Relaxed structures from a DFT study of C on Si's site near the interface of SiO2 on the polar faces of 4H-SiC (model 3)

They can include metastable forms and reference structures, such as a clean host or a free molecule. Learned potentials proposed many of the starting structures, and made any amorphous part.

A periodic cell (C92H8O62Si118, charge -2), relaxed in r2SCAN:
280
Lattice="11.0972 0 0 -0.4268 11.089 0 -0.2774 0.1456 26.3739" pbc="T T T"
C 4.116 4.503 0.594
C 3.27 7.492 0.568
C 0.036 0.059 0.743
C 8.03 0.798 0.664
C 5.026 1.533 0.69
C 1.955 2.191 0.745
C 10.125 3.02 0.719
C 7.13 3.774 0.663
C 1.149 5.229 0.733
C 6.309 6.717 0.749
C 5.507 9.654 0.665
C 9.292 5.975 0.78
C 0.329 8.181 0.781
C 8.508 8.99 0.811
C 2.415 10.418 0.836
Si 3.712 2.76 1.23
Si 9.769 1.271 1.272
Si 6.734 2.037 1.303
Si 0.722 3.505 1.33
Si 8.844 4.251 1.314
Si 5.844 4.99 1.296
Si 2.861 5.748 1.255
Si 8.024 7.212 1.338
Si 5.008 7.949 1.29
Si 4.188 10.893 1.279
Si -0.11 6.464 1.36
Si 2.027 8.664 1.365
Si 10.225 9.453 1.403
Si 7.172 10.193 1.363
Si 1.622 0.551 1.616
C 9.725 1.283 3.193
C 6.723 2.03 3.19
C 3.718 2.767 3.155
C 0.742 3.505 3.219
C 8.85 4.244 3.204
C 5.854 4.988 3.183
C 2.88 5.739 3.166
C -0.103 6.467 3.24
C 8.011 7.224 3.22
C 5.005 7.949 3.186
C 2.036 8.672 3.249
C 7.161 10.171 3.232
C 4.166 10.895 3.19
C 10.172 9.433 3.276
C 1.61 0.55 3.402
Si 6.297 0.306 3.85
Si 8.435 2.517 3.837
Si 5.433 3.263 3.818
Si 2.454 4.008 3.825
Si 7.572 5.482 3.835
Si 4.579 6.223 3.828
Si 6.719 8.44 3.847
Si 3.34 1.054 3.885
Si 0.307 1.8 3.907
Si 10.56 4.743 3.858
Si 1.606 6.951 3.868
Si 9.721 7.703 3.878
Si 3.738 9.176 3.859
Si 0.763 9.892 3.943
Si 8.874 10.66 3.875
C 6.295 0.302 5.739
C 8.432 2.519 5.731
C 5.438 3.263 5.712
C 2.458 4.007 5.721
C 10.568 4.746 5.746
C 7.576 5.483 5.724
C 4.584 6.225 5.72
C 6.717 8.437 5.737
C 3.735 9.181 5.75
C 3.324 1.051 5.765
C 0.315 1.793 5.78
C 1.606 6.958 5.754
C 9.714 7.702 5.763
C 0.754 9.906 5.809
C 8.863 10.655 5.763
Si 1.606 0.557 6.412
Si 9.708 1.293 6.395
Si 6.718 2.031 6.361
Si 3.737 2.78 6.375
Si 0.754 3.52 6.389
Si 8.861 4.25 6.365
Si 5.865 4.992 6.352
Si 2.883 5.728 6.378
Si -0.1 6.471 6.393
Si 8.003 7.208 6.375
Si 5.01 7.945 6.378
Si 2.034 8.677 6.415
Si 10.138 9.421 6.42
Si 7.149 10.157 6.383
Si 4.165 10.901 6.394
C 6.715 2.028 8.234
C 3.728 2.778 8.243
C 8.87 4.255 8.238
C 5.865 4.994 8.226
C 1.599 0.555 8.292
C 9.71 1.289 8.262
C 0.759 3.518 8.263
C 2.879 5.731 8.255
C -0.096 6.481 8.272
C 8.008 7.211 8.251
C 5.007 7.945 8.257
C 2.027 8.682 8.292
C 10.138 9.425 8.303
C 7.147 10.151 8.265
C 4.153 10.899 8.267
Si 10.983 0.065 8.945
Si 8.001 0.796 8.885
Si 4.995 1.545 8.897
Si 2.033 2.284 8.928
Si 10.15 3.013 8.899
Si 7.156 3.761 8.853
Si 4.154 4.496 8.887
Si 1.174 5.241 8.919
Si 9.295 5.985 8.894
Si 6.301 6.721 8.879
Si 3.3 7.448 8.929
Si 8.434 8.925 8.935
Si 5.431 9.671 8.909
Si 2.45 10.405 8.937
Si 0.324 8.2 8.958
C 7.167 3.764 10.711
C 6.309 6.729 10.75
C 10.97 0.071 10.845
C 7.993 0.789 10.751
C 4.972 1.556 10.763
C 2.032 2.273 10.806
C 10.166 3.008 10.763
C 4.161 4.508 10.75
C 1.163 5.252 10.796
C 9.31 5.992 10.77
C 3.29 7.44 10.809
C 8.441 8.918 10.839
C 5.421 9.671 10.794
C 2.441 10.403 10.831
C 0.326 8.213 10.87
Si 6.692 2.037 11.309
Si 8.898 4.248 11.338
Si 5.872 4.992 11.318
Si 9.668 1.321 11.444
Si 8.015 7.167 11.449
Si 4.998 7.926 11.4
Si 7.138 10.157 11.407
Si 4.142 10.931 11.433
Si 1.594 0.566 11.454
Si 3.694 2.85 11.503
Si 0.801 3.531 11.473
Si 2.864 5.67 11.466
Si -0.089 6.474 11.476
Si 2.047 8.678 11.511
Si 10.139 9.446 11.526
C 6.676 2.023 13.122
C 5.876 5.003 13.128
C 8.959 4.258 13.156
C 1.589 0.581 13.329
C 2.474 3.994 13.275
C 4.992 7.885 13.272
C 7.118 10.134 13.277
C 4.131 10.951 13.341
C 9.629 1.347 13.357
C 3.654 2.929 13.419
C 0.903 3.571 13.369
C 2.845 5.557 13.353
C -0.066 6.485 13.379
C 8.024 7.124 13.367
C 2.075 8.665 13.462
C 10.143 9.467 13.476
Si 6.287 0.362 13.8
Si 4.587 6.102 13.848
Si 6.72 8.355 13.846
Si 0.294 1.84 13.9
Si 8.273 2.682 13.875
Si 5.586 3.338 13.931
Si 7.565 5.269 13.898
Si 3.272 1.151 13.977
Si 10.599 4.753 13.965
Si 9.718 7.682 14.025
Si 3.824 9.177 13.987
Si 8.78 10.692 14.001
Si 1.65 6.885 14.061
Si 0.802 9.97 14.069
C 7.172 3.76 15.12
O 6.415 0.548 15.422
O 0.034 1.647 15.489
O 4.817 5.932 15.468
H 9.7 7.67 15.504
O 6.682 8.25 15.471
O 3.172 1.038 15.62
O 10.207 4.906 15.551
O 4.203 9.142 15.619
O 8.439 10.671 15.636
O 1.663 6.97 15.722
O 1.015 10.163 15.717
H 7.212 3.765 16.204
O 1.166 3.791 16.522
Si 5.528 8.727 16.502
Si 7.092 11.081 16.46
Si 2.249 0.172 16.64
Si 0.489 2.389 16.859
Si 10.694 4.631 17.115
Si 4.707 6.014 17.064
Si 1.822 6.584 17.297
O 6.288 9.927 17.295
O 1.32 1.169 17.549
O 7.906 1.173 17.47
O 3.204 5.801 17.545
O 5.202 7.505 17.509
O 10.325 3.068 17.665
O 5.558 4.845 17.778
O 0.605 5.73 17.848
O 2.758 10.588 17.779
O 9.398 5.453 17.941
O 1.849 7.824 18.368
Si 7.644 1.669 18.954
O 7.088 3.18 19.039
Si 5.772 4.105 19.19
Si 9.69 6.237 19.313
O 10.523 7.668 19.418
Si 2.62 10.532 19.387
O 4.519 3.171 19.637
O 6.553 0.695 19.695
Si 0.938 8.201 19.662
O 9.021 1.545 19.797
O 1.208 9.813 19.804
O 8.226 6.663 19.915
O 3.878 9.614 19.88
O 3.117 0.926 20.071
O 6.011 5.233 20.326
O 10.428 5.197 20.363
O 5.943 7.888 20.474
Si 6.847 6.564 20.712
Si 3.893 2.175 20.756
Si 4.821 8.929 20.998
O 1.403 7.616 21.129
Si 6.308 0.599 21.299
Si 9.073 1.683 21.39
O 5.063 1.547 21.693
O 5.601 10.155 21.745
O 2.96 3.039 21.756
O 9.422 3.187 21.818
Si 10.371 4.496 21.795
O 10.161 0.673 22.023
O 7.634 1.213 22.006
O 3.864 8.11 22.012
O 2.825 5.688 22.082
O 7.186 6.414 22.305
Si 2.505 7.272 22.252
O 0.715 4.12 22.411
Si 2.311 4.246 22.601
O 9.688 5.52 22.833
O 8.74 9.648 23.253
Si 8.282 6.004 23.403
Si 9.511 11.062 23.447
O 2.049 7.6 23.821
O -0.119 11.002 24.122
O 2.699 4.194 24.198
O 8.686 7.286 24.292
Si 8.067 8.742 24.413
O 9.049 0.833 24.48
O 7.722 4.955 24.476
O 6.461 8.623 24.521
O 5.263 4.1 24.607
O 7.174 2.448 24.656
O 3.973 9.116 24.671
O 5.971 11.115 24.661
O 4.094 6.402 24.752
Si 3.18 7.732 25.025
Si 3.911 4.819 25.098
Si 7.604 1.004 25.186
Si 6.755 3.889 25.183
Si 5.394 9.684 25.184
Si 0.824 0.394 25.564
O 1.36 1.97 25.696
O 8.549 9.437 25.785
O 1.752 10.556 25.784
H 4.755 1.662 25.965
H 9.882 3.186 25.995
H 0.817 5.367 26.008
H 6.054 6.86 26.028
H 9.046 6.137 26.065
H 0.048 8.34 26.058

A periodic cell (C92H8O62Si118, charge -2), relaxed in r2SCAN:
280
Lattice="11.0972 0 0 -0.4268 11.089 0 -0.2774 0.1456 26.3739" pbc="T T T"
C 4.116 4.505 0.592
C 3.263 7.495 0.57
C 0.027 0.063 0.735
C 8.022 0.799 0.659
C 5.02 1.536 0.686
C 1.949 2.196 0.738
C 10.12 3.024 0.716
C 7.128 3.776 0.665
C 1.146 5.232 0.729
C 6.303 6.719 0.746
C 5.499 9.654 0.661
C 9.288 5.978 0.779
C 0.323 8.185 0.776
C 8.5 8.993 0.807
C 2.406 10.421 0.827
Si 3.706 2.762 1.228
Si 9.761 1.276 1.269
Si 6.728 2.038 1.305
Si 0.717 3.509 1.329
Si 8.841 4.253 1.317
Si 5.841 4.993 1.299
Si 2.857 5.749 1.257
Si 8.02 7.214 1.336
Si 5.002 7.951 1.292
Si 4.18 10.895 1.276
Si -0.113 6.468 1.359
Si 2.021 8.668 1.364
Si 10.219 9.456 1.399
Si 7.164 10.195 1.362
Si 1.616 0.556 1.61
C 9.719 1.288 3.187
C 6.717 2.033 3.187
C 3.713 2.772 3.151
C 0.737 3.51 3.216
C 8.844 4.248 3.204
C 5.849 4.99 3.182
C 2.876 5.741 3.163
C -0.106 6.47 3.236
C 8.007 7.227 3.215
C 5 7.952 3.184
C 2.032 8.676 3.245
C 7.155 10.175 3.228
C 4.16 10.9 3.185
C 10.166 9.436 3.268
C 1.605 0.555 3.395
Si 6.291 0.311 3.846
Si 8.428 2.521 3.836
Si 5.427 3.267 3.819
Si 2.45 4.012 3.824
Si 7.567 5.485 3.836
Si 4.575 6.226 3.828
Si 6.715 8.444 3.844
Si 3.335 1.059 3.882
Si 0.3 1.804 3.901
Si 10.555 4.747 3.856
Si 1.603 6.954 3.866
Si 9.717 7.706 3.874
Si 3.734 9.181 3.857
Si 0.758 9.896 3.936
Si 8.869 10.664 3.869
C 6.292 0.308 5.733
C 8.424 2.522 5.728
C 5.432 3.268 5.712
C 2.455 4.011 5.72
C 10.561 4.75 5.74
C 7.568 5.486 5.725
C 4.58 6.228 5.718
C 1.605 6.96 5.75
C 6.716 8.441 5.729
C 3.734 9.187 5.746
C 3.32 1.057 5.761
C 0.309 1.797 5.772
C 9.711 7.703 5.756
C 0.75 9.909 5.797
C 8.86 10.658 5.753
Si 1.6 0.56 6.4
Si 9.701 1.296 6.388
Si 6.71 2.035 6.362
Si 3.733 2.785 6.379
Si 0.748 3.526 6.381
Si 8.853 4.254 6.363
Si 5.856 4.995 6.359
Si 2.882 5.73 6.382
Si -0.102 6.474 6.389
Si 7.998 7.211 6.372
Si 5.01 7.948 6.373
Si 2.033 8.681 6.406
Si 10.134 9.423 6.41
Si 7.148 10.162 6.375
Si 4.163 10.91 6.393
C 6.703 2.035 8.237
C 8.861 4.258 8.235
C 5.853 4.994 8.236
C 8.003 7.213 8.245
C 5.011 7.948 8.246
C 1.592 0.557 8.275
C 9.701 1.292 8.255
C 3.72 2.786 8.252
C 0.751 3.528 8.252
C 2.881 5.737 8.26
C -0.094 6.485 8.266
C 2.027 8.69 8.277
C 10.135 9.426 8.288
C 7.148 10.158 8.251
C 4.155 10.913 8.267
Si 10.977 0.064 8.927
Si 7.986 0.802 8.881
Si 4.987 1.561 8.915
Si 2.017 2.287 8.906
Si 10.144 3.017 8.88
Si 7.144 3.766 8.861
Si 4.146 4.501 8.922
Si 1.18 5.249 8.921
Si 9.294 5.992 8.884
Si 6.297 6.717 8.888
Si 3.305 7.461 8.919
Si 0.326 8.206 8.945
Si 8.432 8.928 8.923
Si 5.436 9.672 8.893
Si 2.45 10.413 8.92
C 7.968 0.798 10.745
C 7.16 3.77 10.716
C 10.961 0.064 10.82
C 4.963 1.578 10.808
C 2 2.274 10.773
C 10.152 3.005 10.751
C 4.14 4.5 10.804
C 1.182 5.247 10.803
C 9.319 6 10.752
C 6.307 6.714 10.76
C 3.305 7.468 10.785
C 8.441 8.919 10.822
C 5.436 9.674 10.764
C 2.448 10.421 10.804
C 0.337 8.22 10.853
Si 8.888 4.262 11.311
Si 1.581 0.552 11.437
Si 9.649 1.302 11.416
Si 6.697 2.067 11.372
Si 0.755 3.515 11.419
Si 5.87 4.976 11.387
Si 8.019 7.169 11.44
Si 5.016 7.938 11.398
Si 7.142 10.16 11.397
Si 4.162 10.918 11.408
Si 3.648 2.81 11.509
Si 2.883 5.743 11.516
Si -0.075 6.482 11.459
Si 2.061 8.704 11.495
Si 10.139 9.437 11.508
C 8.974 4.271 13.113
C 6.719 2.06 13.184
C 5.905 4.991 13.198
C 1.565 0.523 13.314
C 9.592 1.291 13.306
C 0.799 3.476 13.329
C 2.923 5.833 13.319
C 8.054 7.135 13.347
C 5.06 7.923 13.259
C 7.135 10.136 13.263
C 4.192 10.915 13.281
C 3.317 2.746 13.402
C -0.03 6.5 13.358
C 2.086 8.744 13.429
C 10.142 9.449 13.461
Si 6.32 0.383 13.793
Si 0.203 1.724 13.8
Si 4.616 6.146 13.832
Si 6.756 8.371 13.833
Si 3.309 1.002 13.928
Si 8.323 2.702 13.889
Si 10.599 4.771 13.871
Si 7.604 5.284 13.903
C 2.147 3.334 13.979
Si 1.719 6.973 13.986
Si 9.735 7.676 13.993
Si 3.869 9.175 13.96
Si 0.789 9.951 14.043
Si 8.774 10.665 13.977
Si 5.715 3.369 14.257
C 7.435 3.835 15.188
O 6.436 0.515 15.423
O -0.044 1.732 15.418
O 2.034 3.279 15.422
O 3.402 0.738 15.542
O 10.346 4.866 15.506
O 4.865 6.057 15.465
H 9.725 7.645 15.479
O 6.734 8.277 15.467
O 4.239 9.142 15.607
O 8.475 10.674 15.624
O 1.763 7.158 15.661
O 0.976 10.152 15.711
H 7.423 3.829 16.27
Si 0.959 2.484 16.416
Si 7.127 11.076 16.447
Si 5.569 8.74 16.488
Si 1.946 11.153 16.571
Si 4.736 6.064 17.044
Si 10.599 4.843 17.081
Si 1.894 6.729 17.2
O 1.623 1.317 17.307
O 6.332 9.931 17.305
O 0.075 3.371 17.444
O 7.943 1.174 17.469
O 3.212 5.862 17.501
O 5.239 7.541 17.532
O 0.657 5.815 17.583
O 5.544 4.877 17.783
O 2.726 10.475 17.809
O 9.385 5.42 18.012
O 1.847 7.845 18.391
Si 7.615 1.656 18.943
O 7.04 3.162 19.01
Si 5.731 4.098 19.171
Si 9.662 6.22 19.413
O 10.529 7.611 19.424
Si 2.59 10.503 19.411
O 4.474 3.164 19.611
O 6.552 0.663 19.686
Si 0.936 8.187 19.688
O 9.002 1.621 19.79
O 1.172 9.8 19.847
O 3.849 9.604 19.93
O 3.075 0.917 20.045
O 8.201 6.625 19.973
O 5.985 5.197 20.338
O 10.44 5.143 20.368
O 5.922 7.862 20.505
Si 3.858 2.163 20.733
Si 6.799 6.527 20.755
Si 4.806 8.914 21.029
O 1.391 7.589 21.145
Si 6.29 0.585 21.291
Si 9.049 1.694 21.392
O 5.032 1.525 21.657
O 2.934 3.025 21.742
Si 10.371 4.48 21.832
O 5.602 10.143 21.753
O 9.408 3.186 21.862
O 10.128 0.662 22.003
O 7.605 1.226 21.99
O 3.851 8.092 22.038
O 2.812 5.672 22.091
O 7.144 6.368 22.34
Si 2.493 7.254 22.279
O 0.709 4.11 22.451
Si 2.313 4.227 22.617
O 9.681 5.561 22.798
O 8.731 9.643 23.247
Si 8.275 5.994 23.418
Si 9.494 11.062 23.441
O 2.024 7.594 23.834
O -0.134 11.021 24.11
O 2.721 4.169 24.201
O 8.663 7.285 24.292
Si 8.049 8.745 24.412
O 9.024 0.839 24.459
O 7.78 4.91 24.483
O 6.443 8.621 24.508
O 5.287 4.15 24.596
O 7.135 2.437 24.654
O 4.072 6.408 24.744
O 3.956 9.117 24.669
O 5.957 11.108 24.653
Si 3.164 7.736 25.038
Si 3.919 4.825 25.104
Si 7.586 0.999 25.186
Si 6.762 3.887 25.191
Si 5.379 9.68 25.185
Si 0.813 0.401 25.559
O 1.351 1.976 25.688
O 8.53 9.444 25.778
O 1.74 10.56 25.773
H 4.75 1.665 25.961
H 9.876 3.193 25.992
H 0.814 5.371 26.004
H 6.045 6.861 26.025
H 9.046 6.136 26.064
H 0.045 8.343 26.053

A periodic cell (C92H8O62Si118, charge -2), relaxed in r2SCAN:
280
Lattice="11.0972 0 0 -0.4268 11.089 0 -0.2774 0.1456 26.3739" pbc="T T T"
C 4.128 4.502 0.597
C 3.282 7.488 0.573
C 0.045 0.055 0.728
C 8.039 0.793 0.654
C 5.035 1.528 0.683
C 1.967 2.187 0.736
C 10.137 3.015 0.71
C 7.137 3.766 0.664
C 1.162 5.224 0.729
C 6.321 6.712 0.741
C 5.517 9.649 0.659
C 9.306 5.969 0.772
C 0.341 8.175 0.774
C 8.519 8.988 0.803
C 2.422 10.412 0.82
Si 3.723 2.755 1.228
Si 9.78 1.267 1.264
Si 6.743 2.029 1.302
Si 0.734 3.5 1.325
Si 8.856 4.245 1.308
Si 5.857 4.986 1.298
Si 2.872 5.743 1.26
Si 8.039 7.206 1.33
Si 5.022 7.943 1.289
Si 4.196 10.887 1.271
Si -0.097 6.458 1.357
Si 2.036 8.66 1.362
Si 10.238 9.448 1.396
Si 7.183 10.187 1.358
Si 1.633 0.546 1.605
C 3.732 2.761 3.148
C 9.741 1.276 3.181
C 6.738 2.021 3.182
C 0.757 3.498 3.211
C 8.864 4.237 3.196
C 5.869 4.981 3.179
C 2.894 5.731 3.163
C -0.088 6.459 3.234
C 8.027 7.217 3.211
C 5.02 7.94 3.179
C 2.049 8.665 3.242
C 7.176 10.163 3.223
C 4.179 10.887 3.179
C 10.188 9.426 3.266
C 1.625 0.542 3.39
Si 6.312 0.297 3.841
Si 8.451 2.509 3.828
Si 5.448 3.255 3.813
Si 2.469 4 3.823
Si 7.588 5.474 3.831
Si 4.594 6.215 3.827
Si 6.733 8.431 3.841
Si 3.355 1.046 3.878
Si 0.323 1.792 3.899
Si 10.576 4.735 3.854
Si 1.62 6.944 3.866
Si 9.736 7.696 3.873
Si 3.753 9.166 3.853
Si 0.779 9.885 3.938
Si 8.89 10.653 3.866
C 6.314 0.291 5.724
C 8.453 2.509 5.716
C 5.458 3.252 5.702
C 2.476 3.996 5.717
C 10.586 4.737 5.739
C 7.592 5.472 5.718
C 4.6 6.212 5.714
C 1.624 6.947 5.749
C 6.732 8.424 5.727
C 3.753 9.167 5.737
C 8.882 10.647 5.749
C 3.344 1.04 5.754
C 0.336 1.785 5.769
C 9.731 7.693 5.755
C 0.775 9.898 5.802
Si 6.741 2.02 6.347
Si 1.627 0.55 6.406
Si 9.729 1.284 6.384
Si 3.758 2.769 6.369
Si 0.773 3.51 6.387
Si 8.879 4.239 6.357
Si 5.88 4.979 6.351
Si 2.901 5.716 6.378
Si -0.083 6.462 6.389
Si 8.019 7.197 6.368
Si 5.024 7.93 6.374
Si 2.056 8.665 6.41
Si 10.156 9.414 6.411
Si 7.169 10.145 6.37
Si 4.186 10.887 6.38
C 9.737 1.281 8.248
C 6.746 2.014 8.212
C 3.757 2.763 8.232
C 8.889 4.242 8.227
C 5.878 4.977 8.224
C 8.023 7.199 8.239
C 7.171 10.134 8.244
C 4.179 10.879 8.245
C 1.625 0.55 8.284
C 0.781 3.508 8.262
C 2.897 5.715 8.254
C -0.078 6.473 8.266
C 5.018 7.922 8.252
C 2.052 8.668 8.286
C 10.158 9.419 8.287
Si 7.174 3.747 8.844
Si -0.088 0.058 8.934
Si 8.03 0.776 8.863
Si 5.03 1.523 8.87
Si 2.069 2.28 8.93
Si 10.169 3.004 8.891
Si 4.166 4.477 8.901
Si 1.194 5.234 8.918
Si 9.309 5.974 8.883
Si 6.317 6.703 8.875
Si 3.312 7.424 8.94
Si 0.345 8.198 8.944
Si 8.457 8.911 8.922
Si 5.458 9.645 8.89
Si 2.476 10.396 8.922
C 8.036 0.756 10.721
C 5.033 1.513 10.718
C 7.182 3.749 10.697
C 9.318 5.984 10.749
C 6.32 6.704 10.742
C -0.09 0.07 10.829
C 2.08 2.292 10.81
C 10.176 3 10.765
C 4.154 4.477 10.771
C 1.173 5.248 10.797
C 3.29 7.412 10.846
C 0.347 8.222 10.842
C 8.469 8.9 10.824
C 5.456 9.625 10.764
C 2.473 10.401 10.803
Si 6.748 2.005 11.282
Si 8.901 4.252 11.346
Si 5.875 4.97 11.32
Si 1.637 0.576 11.442
Si 9.696 1.3 11.434
Si 0.786 3.524 11.439
Si 8.024 7.153 11.44
Si 5.014 7.892 11.41
Si 7.167 10.129 11.388
Si 4.194 10.885 11.393
Si 3.802 2.765 11.531
Si 2.858 5.657 11.52
Si -0.098 6.498 11.453
Si 2.053 8.697 11.511
Si 10.165 9.449 11.513
C 6.801 1.971 13.08
C 5.847 4.968 13.126
C 8.929 4.292 13.155
C 1.645 0.617 13.311
C 9.669 1.329 13.346
C 3.953 2.698 13.344
C 0.739 3.601 13.296
C -0.124 6.58 13.323
C 4.979 7.818 13.279
C 7.149 10.096 13.259
C 4.211 10.841 13.262
C 8.005 7.117 13.352
C 2.062 8.73 13.444
C 2.705 5.588 13.482
C 10.16 9.499 13.47
Si 6.331 0.327 13.746
Si 0.312 1.861 13.816
Si 5.644 3.24 13.828
Si 6.705 8.324 13.835
Si 3.424 1.087 13.872
Si 8.329 2.68 13.855
Si 10.621 4.854 13.932
Si 7.527 5.25 13.887
Si 4.528 6.022 13.868
Si 1.578 6.972 14.043
Si 9.682 7.727 13.983
Si 3.84 9.142 13.956
Si 8.794 10.692 13.982
Si 0.824 10.041 14.065
C 1.608 4.537 14.206
C 7.153 3.705 15.097
O 6.427 0.527 15.375
O 0.122 1.924 15.433
O 3.507 0.842 15.502
O 1.96 3.86 15.495
O 10.109 4.932 15.535
O 4.8 5.914 15.485
H 9.677 7.697 15.469
O 6.692 8.24 15.468
O 4.207 9.128 15.605
O 8.46 10.696 15.627
O 1.717 7.261 15.686
O 1.005 10.349 15.719
H 7.141 3.694 16.182
Si 1.051 2.815 16.401
Si 7.094 11.088 16.426
Si 2.421 0.295 16.544
Si 5.532 8.731 16.481
Si 10.479 4.946 17.091
Si 4.65 6.044 17.063
O 1.837 1.667 17.235
Si 1.819 6.801 17.221
O 6.297 9.933 17.277
O 7.871 1.189 17.457
O 0.027 3.51 17.47
O 3.118 5.901 17.517
O 0.51 5.978 17.549
O 5.188 7.521 17.508
O 5.45 4.865 17.817
O 2.661 10.638 17.818
O 9.284 5.5 18.063
O 1.818 7.904 18.425
Si 7.572 1.666 18.938
O 7.015 3.181 19.017
Si 5.707 4.114 19.207
Si 9.625 6.297 19.449
Si 2.553 10.573 19.416
O 10.489 7.689 19.456
O 6.5 0.693 19.693
O 4.456 3.191 19.671
Si 0.9 8.252 19.716
O 8.97 1.597 19.766
O 3.814 9.651 19.903
O 1.142 9.862 19.866
O 3.043 0.958 20.111
O 8.185 6.708 20.052
O 5.99 5.227 20.351
O 10.432 5.21 20.373
O 5.866 7.889 20.494
Si 3.838 2.194 20.79
Si 6.762 6.575 20.784
Si 4.759 8.954 21.012
O 1.346 7.643 21.173
Si 6.266 0.611 21.302
Si 9.043 1.689 21.366
O 5.023 1.558 21.703
O 5.565 10.168 21.75
O 2.912 3.056 21.793
O 9.415 3.186 21.803
Si 10.344 4.502 21.814
O 10.127 0.667 21.986
O 7.603 1.231 21.983
O 3.807 8.14 22.028
O 2.78 5.709 22.092
Si 2.461 7.29 22.286
O 7.075 6.422 22.376
O 0.676 4.156 22.464
Si 2.279 4.27 22.638
O 9.607 5.545 22.783
O 8.75 9.646 23.242
Si 8.226 6.014 23.423
Si 9.508 11.069 23.428
O 2.024 7.604 23.856
O -0.118 11.033 24.096
O 2.685 4.216 24.222
O 8.674 7.29 24.292
Si 8.068 8.753 24.409
O 9.037 0.839 24.451
O 7.722 4.947 24.497
O 6.462 8.633 24.506
O 7.164 2.445 24.647
O 5.26 4.104 24.603
O 4.094 6.408 24.744
O 3.973 9.115 24.671
O 5.966 11.116 24.653
Si 3.181 7.734 25.042
Si 3.915 4.828 25.11
Si 7.601 1.002 25.18
Si 6.746 3.88 25.192
Si 5.394 9.684 25.182
Si 0.83 0.395 25.551
O 1.374 1.968 25.685
O 8.554 9.446 25.776
O 1.754 10.549 25.767
H 4.763 1.657 25.958
H 9.894 3.183 25.985
H 0.834 5.364 26.004
H 6.063 6.853 26.021
H 0.062 8.332 26.05
H 9.067 6.13 26.058
